Calculated properties

clean Y2O3(111) surface of the bixbyite phase, ligand transfer O* + SOCl2 → O-SOCl* + Cl*, which hands Cl to a top Y atom (originally bonded to 5 O), in-plane supercell area: 1.94 nm2
functional: r²SCAN+rVV10
r(Cl-Y) at the TS, bond formed: 2.74 angstrom
r(S-O) at the TS, bond formed: 1.69 angstrom
interatomic S-Cl distance in the activated complex (bond cleaved by the reaction): 2.52 angstrom
lower bound on the magnitude of the transition-state imaginary frequency: 90 cm^-1